compound; case; theory; remark; isotropic ¹¹⁵In hyperfine coupling [MHz]; principal ¹¹⁵In hyperfine value (smallest in size) [MHz]; principal ¹¹⁵In hyperfine value (middle in size) [MHz]; principal ¹¹⁵In hyperfine value (largest in size) [MHz]
amorphous In-Ga-Zn oxide (In:Ga:Zn = 4:1:1); "In atom (neighbours O at 2.15, 2.15, 2.20 and 2.48 Å; nearest metal Zn at 2.93 Å; 3.68 Å from the defect) with the most spin in its sphere at an O vacancy holding one H (charge 0; as H on metal; the missing O was bonded to 3 In and 1 Zn; nearest metals Zn at 1.6 Å, In at 2.1 Å, In at 2.2 Å, In at 3.6 Å and In at 3.6 Å)"; LAK on r²SCAN geometries; "not checked against measurements; a learned potential made the glass; the isotropic part lacks core polarization; this form is never the stable one in HSE06"; 4881; 4779; 4781; 5081